Relaxed structures from a DFT study of interstitial F in GaAlSb2 (P-4m2)

They can include metastable forms and reference structures, such as a clean host or a free molecule. Learned potentials proposed many of the starting structures, and made any amorphous part.

A periodic cell (Al12FGa12Sb24, charge -1), relaxed in DD-RSH-CAM with forces of up to 0.38 eV/Å left:
49
Lattice="-4.3383 -8.6766 -6.1288 4.3383 -8.6766 6.1288 -8.6766 4.3383 6.1288" pbc="T T T"
Al -6.532 -6.512 -3.071
Sb -2.188 -12.806 -1.685
Sb -2.177 -4.542 -1.689
Sb -6.489 -4.344 -1.558
Sb -6.518 -8.685 -1.53
Sb -2.2 -8.673 -1.229
Ga -4.285 -13 -0.051
Ga -0.103 -12.982 -0.054
Ga -4.278 -4.359 -0.061
Ga -0.082 -4.371 -0.068
Ga -8.632 -4.345 -0.004
Ga -4.436 -8.68 0.139
Ga 0.037 -8.662 0.136
Sb -0.086 -15.157 1.472
Sb -8.635 -6.519 1.528
Sb -8.639 -2.17 1.525
Sb -4.342 -2.196 1.512
Sb -0.09 -2.218 1.488
Sb -4.383 -10.892 1.584
Sb 0.007 -10.874 1.564
Sb -4.369 -6.466 1.58
Sb 0.008 -6.461 1.578
F -10.914 -4.344 1.969
Al -10.882 -6.051 2.879
Al -10.886 -2.615 2.882
Al -6.542 -10.881 3.12
Al 2.151 -10.921 3.121
Al -2.179 -10.842 3.07
Al -6.522 -6.501 3.116
Al -2.18 -6.497 3.085
Al 2.158 -6.427 3.125
Al -6.496 -2.168 3.069
Al -2.199 -2.19 3.075
Sb 2.113 -8.677 4.548
Sb -6.536 -13.039 4.646
Sb -6.536 -8.686 4.621
Sb -2.196 -8.674 4.603
Sb -6.54 -4.323 4.627
Sb -2.192 -4.34 4.628
Sb -6.514 0.003 4.597
Ga -0.018 -8.68 6.136
Ga 4.243 -8.692 6.132
Ga -4.349 -0.014 6.145
Ga -4.361 -8.67 6.152
Ga -4.366 -4.343 6.165
Sb -0.015 -6.492 7.641
Sb -4.365 -6.511 7.692
Sb -4.361 -2.173 7.693
Al -2.174 -6.493 9.198
